Calculated properties

formula & space group & case & functional & remark & result \\
\hline
bilayer of BiTeI (Te-Bi-I from the bottom) in AbC BcA stacking & - & sites lettered from the bottom, anions in capitals & HSE06-D3(BJ) on r2SCAN+rVV10 geometries & not checked against measurements & electrostatic potential step (vacuum above minus below) -905.7 mV \\
rutile TiO2 & P42/mnm & F on O's site next to Mg on Ti's site, charge 0, spin 1/2, about C1 symmetry & DFT-HSE06 & this charge is never the stable one & net spin on all the F atoms 0.00 electrons; net spin on all the Mg atoms 0.00 electrons; net spin on all the O atoms 1.06 electrons; net spin on all the Ti atoms -0.06 electrons \\
O_i near the a-ZrO$_{2}$/a-Al$_{2}$O$_{3}$ interface & - & 1.5 Å into the amorphous Al2O3 from interface 1, bonded to 1 Al + 3 Zr at charge +2, bonded to 3 Al + 1 Zr at charge -2 & DFT-HSE06 & one site in one model; the defect moves or rebonds away from this site; its depth differs with its charge; this method missed its lab check & isotropic O-17 hyperfine coupling of the atom with the most spin (charge state +1) -59.8 MHz \\
gallium zinc oxide (amorphous, 5 Ga per 1 Zn) & - & O atom (bonded to 2 Ga and 1 Zn; 3.44 Å from the defect) at an O vacancy holding one H (charge -1; as H on metal; the missing O was bonded to 3 Ga and 1 Zn; nearest metals Ga at 1.6 Å, Ga at 1.7 Å, Ga at 2.3 Å, Zn at 2.6 Å and Ga at 3.4 Å) & DFT-r2SCAN & such values missed their lab check; a learned potential made the glass; metals trap two of the electrons & quadrupole coupling C_Q of ¹⁷O 5.73 MHz; field-gradient asymmetry η 0.59 \\
vacant N site near the boundary between HfO$_{2}$ and GaN(0001) & - & 3.5 Å into the GaN from interface 2, the N face, (000-1), of GaN against HfO2, at a site bonded to 4 Ga, Fermi level at the VBM of GaN, against N2 molecules & DFT-r2SCAN & one site in one model; not checked against measurements & formation energy (charge +3) 1.03 eV; formation energy (charge +2) 1.29 eV; formation energy (charge +1) 1.48 eV; formation energy (charge 0) 4.08 eV; formation energy (charge -1) 6.53 eV \\
bixbyite (Ia-3) In$_{2}$O$_{3}$ with a hydroxylated (111) face carrying bridging OH at an areal density of 3.4 nm⁻² & - & surface O atom (bonded to H and In, and to In of the adsorbate; 0.7 Å above the adsorbate-free surface's top heavy atom) beside the adsorbed product of the step O-H* + InMe3 → O-InMe2* + CH4, coverage 0.56 per nm² & PBEsol ΔSCF on r2SCAN+rVV10 geometries & its lab check passed, but had no case like this; the product may have lower forms & core-level O 1s binding energy (from the vacuum level of the adsorbate-free surface, calibrated to one measured line) 535.69 eV; core-level O 1s binding-energy shift (relative to the substrate's own line) 1.64 eV \\
amorphous Sc2O3 & - & one Ne atom, at one cell's bottleneck, in a ring of 4 Sc and 4 O atoms, centred 1.54 Å from the nearest atom of the undisturbed glass, closest contact Ne to Sc 2.23 Å & PBE0-D3(BJ) on r2SCAN+rVV10 geometries & not checked against measurements; a learned potential made the glass; bonds of the glass change & barrier to permeation (highest point of the easiest path through the glass, relative to the free gas) 2.48 eV; barrier to diffusion (highest point of the easiest path through the glass, relative to the lowest site) 1.96 eV \\
TS2 for aqueous cleavage of the Ge-O bond of Ge(OH)-OGeOH (GeO cluster model) by H$_{2}$O$_{2}$ with its O-O bond intact & - & 3 further explicit waters, etchant at 1 mol/L, associative path; at this point: 3 H transfers & ωB97M-V/SMD//B3LYP-D4 & - & Ge-O Wiberg bond order (bond to the leaving group) 0.61; intrinsic atomic orbital charge on the central Ge 0.79 e; intrinsic atomic orbital charge on the leaving O -0.88 e \\
amorphous Ga-Zn oxide (Ga:Zn = 2:1) & - & O atom (bonded to 1 Ga and 2 Zn; 2.42 Å from the defect) at interstitial H (charge -1; as H on metal; nearest metals Zn at 1.6 Å, Ga at 1.8 Å, Ga at 2.9 Å, Zn at 3.1 Å and Zn at 3.2 Å) & DFT-r2SCAN & such values missed their lab check; a learned potential made the glass; usually not the lowest form at this charge & quadrupole coupling C_Q of ¹⁷O -3.23 MHz; field-gradient asymmetry η 0.31 \\
second transition state in the aqueous cleavage of the Si-O bond of Si(CH$_{3}$)(OH)$_{2}$-OSiH$_{3}$ (a low-k organosilicate cluster model) by OH⁻ & - & 2 further explicit waters, etchant at 1 mol/L, associative path; at this point: Si-O breaks & ωB97M-V/SMD//B3LYP-D4 & - & Si-O Wiberg bond order (bond to the leaving group) 0.26; intrinsic atomic orbital charge on the central Si 1.78 e; intrinsic atomic orbital charge on the leaving O -1.05 e \\
ScAl & Pm-3m, No. 221 & unsupported nanowire of diameter 1.32 nm with its axis along [100], made, 24 atoms per repeat, as Al12Sc12 & DFT-r2SCAN & magnetic here, unlike the bulk, perhaps spuriously & density of states at the Fermi level 0.532 states/(eV atom) \\
Ta(CH$_{3}$)$_{3}$Cl$_{2}$ on the N(CH$_{3}$)$_{2}$-modified TaSi$_{2}$(10-12) slab (silicon termination, initial N(CH$_{3}$)$_{2}$ surface density 3.9 per nm²) & - & 1.53 nm² cell & r2SCAN+rVV10//rev-vdW-DF2 & a rough estimate, and no saddle; the path's top lies elsewhere & energy to press the molecule through the layer, relative to the gas 1.91 eV \\
a-Al$_{2}$O$_{3}$/(-201) β-Ga$_{2}$O$_{3}$ heterostructure & - & O atom (bonded to 1 H at 0.96 Å and 3 Ga at 1.95 to 2.22 Å; bonded to the added H; 3.2 Å into the β-Ga2O3 from the interface) at interstitial H (charge +1; 4.0 Å into the β-Ga2O3 from the interface) in a stack & r2SCAN ΔSCF on HSE06 geometries & atoms' shifts narrowly missed their lab check; one small model of the interface; the glass has partly ordered & core-level O 1s binding-energy shift (relative to the same atom without the defect) 2.61 eV \\
perovskite CaTiO$_{3}$ with 1 K for Ca and 1 Ta for Ti per 8 formula units & - & one quasi-random cell, stress-free, space group P1, pseudocubic axes a ≤ b ≤ c & r2SCAN+rVV10 & not checked against measurements; the perovskite cell's tilts and polarity may come from its cation order; includes local shifts around the defects & mean polar displacement of Ti along a 0.016 Å; mean polar displacement of Ti along b 0.032 Å; mean polar displacement of Ti along c 0.067 Å \\
H$_{3}$PO$_{4}$-mediated Zn–S bond scission in the ZnS model cluster Zn(OH)(H$_{2}$O)$_{2}$-SH in water & - & 3 further explicit waters, etchant at 1 mol/L, a path on which the metal first binds the new group & ωB97M-V/C-PCM//B3LYP-D4 & this method missed its lab check; the metal has fewer neighbors than in many solids, so may react far more easily than its film; the metal may hold too few waters; ωB97M-V's barriers on metals are below measured ones & Gibbs energy barrier at 25 °C (largest rise from the reactants or any minimum reached first) 53.0 kJ/mol; log10 of the Eyring rate per bond in s⁻¹ (25 °C, 1 mol/L of etchant) 3.5 \\
surface obtained by adding 1.7 HF units per nm² to clean Si(100) with p(2×2) dimer buckling & - & recoil ejection of SiF from the surface, kick along the outward normal to the group SiF as a whole, which has 3 Si-Si bonds to the surface and whose Si lies 1.50 Å below the highest atom, 1.18 nm² cell at 0 K & HSE06 on r2SCAN geometries & the same calculation in r2SCAN missed its lab check on differences between elements' cohesive energies & frozen-atom removal energy (to take neutral SiF far away with every atom frozen) 6.35 eV \\
gaseous Si(allyl)(OMe)3 & - & name: (allyl)trimethoxysilane & binary-encounter-Bethe (BEB) theory on G0W0 levels//ωB97X-D3(BJ) & not checked against measurements & electron energy at the peak of the ionization cross section 78 eV \\
shorted metal-ferroelectric-metal structure of Pca2_1 HfO$_{2}$(001) with Ti-terminated TiN(111) as top and bottom electrodes & - & 8 cation planes thick, rock-salt TiN strained to fit the film, abrupt single-domain model, polarization counted from cubic fluorite, with 1/2 O removed for each outermost cation at its top interface, polarized away from the top interface & LDA on r2SCAN+rVV10 geometries & the same calculation in HSE06 missed its lab check & electron barrier (interface that the polarization points away from) 0.96 eV; electron barrier (interface that the polarization points toward) 1.04 eV; hole barrier (interface that the polarization points away from) 3.34 eV; hole barrier (interface that the polarization points toward) 3.27 eV \\
the gas-phase dissociative ionization e⁻ + Fe(CO)3(PF3) → Fe(CO)2(PF3)⁺ + CO + 2 e⁻ & - & - & PBE0-D3(BJ)//ωB97X-D3(BJ) & not checked against measurements; a ground state's spin is unsure & thermochemical threshold energy at 0 K 8.57 eV \\
HfZrO4 & Pc & La on Zr's site next to Ti on Hf's site, polar orthorhombic phase, Hf and Zr in alternate (001) planes, charge -2, spin 1/2, about C1 symmetry, nucleus: Hf with 7 O at 2.05 to 2.27 Å, 3.56 Å from the atom with the most spin & DFT-HSE06 & hardly checked against measurements for such a metal; the isotropic part lacks core polarization & isotropic ¹⁷⁷Hf hyperfine coupling a 5.55 MHz; axial ¹⁷⁷Hf hyperfine coupling b (A∥ = a + 2b) 0.35 MHz \\
cubic yttria & - & Fe$_{Y}$, in its lowest form at each charge & DFT-r2SCAN & not checked against measurements & relaxation volume (charge +1, Fermi level at the valence band top) -14.6 Å³; relaxation volume (charge +1, Fermi level at the conduction band bottom) -10.2 Å³ \\
Al(C$_{2}$H$_{5}$)$_{3}$ on the Al/Sc-terminated (111) surface of Al$_{3}$Sc at an initial C$_{2}$H$_{5}$ coverage of 5.2 nm⁻² & - & 1.16 nm² cell & r2SCAN+rVV10//rev-vdW-DF2 & the same calculation in rev-vdW-DF2 missed its lab check on clean surfaces; it binds differently on the clean surface & change in adsorption energy from the clean surface (positive if weaker) 0.78 eV \\
indium zinc oxide (amorphous, 1 In per 1 Zn) & - & O atom (bonded to 3 In and 1 Zn at 2.06 to 2.16 Å), defect-free, quenched sample 5 & DFT-r2SCAN & such values missed their lab check; a learned potential made the glass & quadrupole coupling C_Q of ¹⁷O -3.43 MHz; field-gradient asymmetry η 0.50 \\
the gas-phase oxygen transfer RhCl(PF3)2 + N2O → RhOCl(PF3)2 + N2 & - & - & transition-state theory with Eckart tunneling on PBE0-D3(BJ)//ωB97X-D3(BJ) & the same calculation in ωB97M-V missed its lab check on rates; spin-contaminated; a lower saddle may exist; needs a change of spin, so may be far slower; a far lower saddle may exist & log10 of the rate constant in cm³ molecule⁻¹ s⁻¹ (100 °C, singlet path, high-pressure limit) -33.5; log10 of the rate constant in cm³ molecule⁻¹ s⁻¹ (200 °C, singlet path, high-pressure limit) -29.1; log10 of the rate constant in cm³ molecule⁻¹ s⁻¹ (300 °C, singlet path, high-pressure limit) -26.2; log10 of the rate constant in cm³ molecule⁻¹ s⁻¹ (400 °C, singlet path, high-pressure limit) -24.1 \\
ZrCl4·(CH3)2NNH2 adduct preceding gas-phase protolysis to Zr(CH3N(CH3)NH)Cl3 and HCl & - & spin multiplicity 1 & ωB97X-D3(BJ) & - & entropy at 298 K and 1 bar relative to the separated reactants -175.1 J/(mol K); total Hirshfeld charge on the first reactant's atoms -0.41 e \\
amorphous Ga-Zn oxide (Ga:Zn = 1:5) & - & O atom (bonded to 1 Ga and 3 Zn; 3.15 Å from the defect) at an O vacancy with one H 2.5 Å away (charge -1; as H on metal; the missing O was bonded to 1 Ga and 3 Zn; the metals nearest to the vacant site are Ga at 1.6 Å, Zn at 1.6 Å, Zn at 1.7 Å, Zn at 2.5 Å and Ga at 3.2 Å) & LAK on r2SCAN geometries & such values missed their lab check; a learned potential made the glass; metals trap two of the electrons, and in HSE06 such forms are almost never as stable as charge +1 & quadrupole coupling C_Q of ¹⁷O 3.49 MHz \\
Si+Ti co-substituted ZrO$_{2}$ with the tetragonal P42/nmc structure (cation-site fractions: 6.25% Si, 6.25% Ti) & - & stress-free, one quasi-random Zr28Si2Ti2O64 cell & r2SCAN+rVV10 & this method missed its lab check; the monoclinic phase is strongly distorted & energy relative to the monoclinic phase -14.5 meV per formula unit \\
gas-phase formation of WO(CH$_{3}$CH$_{2}$O)Cl$_{3}$ and HCl from WOCl$_{4}$ and CH$_{3}$CH$_{2}$OH by protonolysis & - & - & transition-state theory with Eckart tunneling on ωB97M-V//ωB97X-D3(BJ) & this method missed its lab check on rates; overstated, as the saddle lies below the reactants & log10 of the rate constant in cm³ molecule⁻¹ s⁻¹ (100 °C, high-pressure limit) -13.7; log10 of the rate constant in cm³ molecule⁻¹ s⁻¹ (200 °C, high-pressure limit) -13.9; log10 of the rate constant in cm³ molecule⁻¹ s⁻¹ (300 °C, high-pressure limit) -14.0; log10 of the rate constant in cm³ molecule⁻¹ s⁻¹ (400 °C, high-pressure limit) -14.1 \\
rutile stannic oxide & - & vanadium-on-tin substitution, charge 0, spin 1/2, about D2h symmetry, nucleus: Sn with 6 O at 2.05 to 2.10 Å, 3.69 Å from the atom with the most spin, mean of 4 alike & DD-PBE0 on HSE06 geometries & the isotropic part lacks core polarization & isotropic ¹¹⁹Sn hyperfine coupling a -16.7 MHz; axial ¹¹⁹Sn hyperfine coupling b (A∥ = a + 2b) -0.54 MHz \\
indium zinc oxide (amorphous, 1 In per 2 Zn) & - & 11 O atoms (those within 4 Å of the defect) at an O vacancy (charge +2; the missing O was bonded to 2 In and 2 Zn; nearest metals In at 2.4 Å, Zn at 2.5 Å, Zn at 2.7 Å, In at 2.8 Å and Zn at 2.9 Å) & DFT-r2SCAN & not checked against measurements; a learned potential made the glass; includes a lasting rearrangement of the glass; without the cell's charged background, about 0.2 eV higher per unit of positive charge & mean initial-state O 1s binding-energy shift (relative to the same atoms without the defect) 0.16 eV \\
SiC & F-43m & interstitial Li at the C core of the 30° Shockley partial, Burgers vector 1/6⟨112⟩, line along ⟨110⟩, glide plane (111), core structure: glide set, with its core atoms paired along the line, one defect per 12.3 Å of line & DFT-r2SCAN & this method missed its lab check in Si & binding energy to the dislocation (positive if they attract, Fermi level 0.49 eV above the valence band) 0.51 eV; binding energy to the dislocation (positive if they attract, Fermi level 1.72 eV above the valence band) 1.74 eV \\
amorphous oxide with a metal composition of In:Ga:Zn = 1:2:1 & - & Ga atom (bonded to 6 O; 3.81 Å from the defect) at an O vacancy with one H 2.4 Å away (charge -1; as H on metal; the missing O was bonded to 3 Ga; the metals nearest to the vacant site are Ga at 1.4 Å, Zn at 2.0 Å, Ga at 2.3 Å, Zn at 3.0 Å and Ga at 3.2 Å) & DFT-r2SCAN & such values missed their lab check; a learned potential made the glass; metals trap two of the electrons, and in HSE06 such forms are almost never as stable as charge +1 & quadrupole coupling C_Q of ⁷¹Ga 18.3 MHz; field-gradient asymmetry η 0.48 \\